Computed values

Crystal; Case; Theory; Remark; ε(+1/0) above the valence band of orthorhombic-phase Hf0.5Zr0.5O2 [eV]
Hf-on-Si substitution near the interface between an orthorhombic Hf0.5Zr0.5O2(100) overlayer and amorphous SiO2; 2.1 Å from interface 2 in a-SiO2, coordinated by 4 O; r2SCAN meta-GGA; "one site in one model; a metastable level in HSE06; includes a wider rearrangement of the stack; not converged with the cell's size; the same calculation in HSE06 missed its lab check"; 0.94